First-principles data

Mo(110) (clean surface), ordered monolayer of the alkyne C12H5F17 (R-C≡CH → RCC* + ½ H2, R = 1H,1H,2H,2H-perfluorodecyl), 2.86 molecules per nm², 1 per cell | rev-vdW-DF2 (remark: this kind of calculation missed its lab check) | height of the monolayer's topmost atom above that of the uncoated surface, excluding hydrogen atoms: 11.9 Å
bare Cu(111), ordered monolayer of the sulfonic acid C4H10O3S (R-SO3H → RSO3* + ½ H2, R = butyl), 5.21 molecules per nm², 2 per cell | rev-vdW-DF2 (remark: this kind of calculation missed its lab check) | height of the monolayer's topmost atom above that of the uncoated surface, excluding hydrogen atoms: 7.5 Å
clean (100) facet of TiN, ordered monolayer of the thiol C11H24OS (R-SH → RS* + ½ H2, R = 11-hydroxyundecyl), 3.2 molecules per nm², 2 per cell | rev-vdW-DF2 (remark: this kind of calculation missed its lab check) | height of the monolayer's topmost atom above that of the uncoated surface, excluding hydrogen atoms: 10.5 Å
pristine (001) facet of monoclinic-phase HfO2, ordered monolayer of the sulfonic acid C4H10O3S (R-SO3H → RSO3* + H*, R = butyl, H* on a surface anion), 3.79 molecules per nm², 1 per cell | rev-vdW-DF2 (remark: this kind of calculation missed its lab check) | height of the monolayer's topmost atom above that of the uncoated surface, excluding hydrogen atoms: 5.6 Å